Calculated properties

MACE-MPA-0 (machine-learned potential) gives intermetallic Ti2V3Pd [R-3m] a formation energy from the elements of -0.10 eV atom⁻¹.
PBEsol gives MgYAu2Cd2 [P-3m1] an elastic constant C33 of 100.6 GPa, an elastic constant C44 of 18.36 GPa, a ν_VRH of 0.382, a polycrystalline longitudinal sound velocity of 3.388 km s⁻¹, an aggregate shear-wave velocity VS of 1.481 km s⁻¹ and a Debye characteristic temperature from elastic data of 181.8 K.
r2SCAN predicts that intermetallic MnCo3 [R-3m] (remark: without LO-TO splitting) has a top zone-centre optical mode of 297 cm⁻¹.
HSE06 gives Mg2CoSn [P63/mmc] (+2% uniaxial strain along [11-20], other dimensions held) (remark: without LO-TO splitting) a top zone-centre optical mode of 287 cm⁻¹.
r2SCAN predicts that MgCd2Sn2Se5 (magnesium cadmium tin selenide) [R3m] (remark: without LO-TO splitting) has a top zone-centre optical mode of 248 cm⁻¹.
MACE-MPA-0 (machine-learned potential) predicts that intermetallic Pd2CuZn6 [P-62m] has a K0 of 98 GPa.
HSE06 predicts that intermetallic La2Bi [I4/mmm] has a formation energy from the elements of -0.92 eV atom⁻¹.
LDA gives intermetallic CrCo2 [P63/mmc] a min. optical phonon freq. at Γ (imag. as negative) of 88.35 cm⁻¹.